Computed values

## P12 Zr1 (space group Fm-3m, No. 225)
TM results
volume: 18 Å³/atom

## Ag2 V1 (space group Cmcm, No. 63)
DFT-PBEsol results
magnetic moment: 0.0 μB/atom

## Ag1 Co2 (space group I4/mcm, No. 140)
PBEsol+DMFT results
largest lasting moment of a d shell in the paramagnet: 1.502 μB
largest instantaneous moment of a d shell: 1.814 μB
mass enhancement of the quasiparticles: 5.751

## Be2 S4 Te1 Zn3 (space group R3m, No. 160)
DFT-PBEsol results
lowest optical phonon at the zone centre (negative if imaginary): 49.35 cm⁻¹
onset of strong absorption (10 per μm): 3.637 eV
reflectance at 589 nm: 22.22 %
refractive index at 589 nm: 2.783
extinction coefficient at 589 nm: 0.013
refractive index at 193 nm: 2.452

## N6 S1 Sb4 (space group Pnnm, No. 58)
DFT (LDA) results
remark: doubtful: it includes the strain energy of another functional's geometry
formation energy: 0.8 eV/atom

## Cu1 Pd2 Zr1 (space group I4/mmm, No. 139)
EAM (force field) results
remark: doubtful: it relaxed to a cell whose proportions differ from the given one's by over 8%
volume: 16 Å³/atom

## F2 O9 Pb2 Ti4 (space group C2/m, No. 12), -2% equibiaxial strain in (010)
optB88-vdW results
hole mass (harmonic mean over directions): 1.640 m_e

## TaTi2 (space group Fd-3m)
PET-OMat-S (machine-learned potential) results
lowest optical phonon at the zone centre (negative if imaginary): -97.33 cm⁻¹

## Ge1 Se2 (space group I-42d, No. 122), at 4 GPa
DFT-HSE06 results
computed band gap: 1.9 eV
experimental value: Ge1 Se2 (amorphous) at ambient pressure: optical gap = 2.2 eV (optical absorption)

## Cd1 O3 Zn2 (space group P3m1, No. 156), +2.25% equibiaxial strain in (10-10)
DFT-PBEsol results
volume: 13 Å³/atom

## BaSrYTaO6 (space group I-4)
DFT-PBEsol results
remark: doubtful
hole mass (harmonic mean over directions): 3.510 m_e

## Mn1 Te4 Zn3 (space group R3m, No. 160), magnetic ordering: UUD
DFT-PBEsol results
magnetic moment: 0.2 μB/atom

## Pd3 Si4 Y2 Zn1 (space group P-4m2, No. 115), +2% equibiaxial strain in (001)
r2SCAN+D3(BJ) results
density of states within about 0.2 eV of the Fermi level: 0.276 states/eV per atom
energy relative to the unstrained cell: 4.996 meV/atom
mean in-plane stress, positive in tension: 2.629 GPa

## Ba2 Na1 P2 Rb1 (space group P-4m2, No. 115)
AM05 results
electron effective mass: 0.27 m_e

## C1 N1 Nb1 Ta1 (space group Cm, No. 8)
DFT-r2SCAN results
volume: 11 Å³/atom

## Nb1 S3 Sr1 (space group Pm-3m, No. 221)
DFT-PBEsol results
formation energy: -1.4 eV/atom

## Ba1 F1 Sc1 Sn1 (space group P4/nmm, No. 129)
SevenNet-0 (machine-learned potential) results
remark: doubtful: it relaxed to a cell whose proportions differ from the given one's by over 8%
shear modulus (Hill average): 17.02 GPa
Young's modulus (Hill average): 46.22 GPa
elastic constant C11: 69.21 GPa
elastic constant C12: 49.66 GPa
elastic constant C13: 45.81 GPa
elastic constant C33: 67.13 GPa

## B2 Fe1 (space group R-3m, No. 166)
DFT-r2SCAN results
formation energy: 0.0 eV/atom

## Ir1 La1 Pt1 Si2 (space group P4/nmm, No. 129)
DFT-r2SCAN results
formation energy: -1.2 eV/atom

## Cd2 O8 S1 Te1 (space group P-4m2, No. 115), at 0.5 GPa
SOGGA results
remark: doubtful: the cell may not be fully relaxed
electron effective mass: 0.48 m_e

## Be4 Mg1 S1 Se4 (space group R3m, No. 160)
DFT-r2SCAN results
volume: 18 Å³/atom

## Ag1 O6 Os1 Ta1 (space group P312, No. 149)
rMS-RPBEl results
magnetic moment: 0.2 μB/atom

## Ba1 Mo1 S4 (space group I41/a, No. 88), +1.6% equibiaxial strain in (001)
PET-OMat-S (machine-learned potential) results
energy relative to the unstrained cell: 1.776 meV/atom
mean in-plane stress, positive in tension: 0.594 GPa

## Ga1 In1 S1 Se2 (space group P3m1, No. 156), using the InSbSSe2 cell parameters
r2SCAN+rVV10 results
mean distance to the nearest neighbour: 2.643 Å
mean distance from the Ga site to its 6 nearest neighbours: 2.688 Å